crystal  space group  system  functional  density of states within about 0.4 eV of the Fermi level [states/eV per atom]  spin polarisation near the Fermi level [%]  net spin moment of the cell [μB]  largest spin moment on one atom [μB]
Al₂VNb  P4/mmm  substitutional Cr impurity at the vanadium site, 25% Cr-doped  r2SCAN  0.574  5.17  5.582  3.314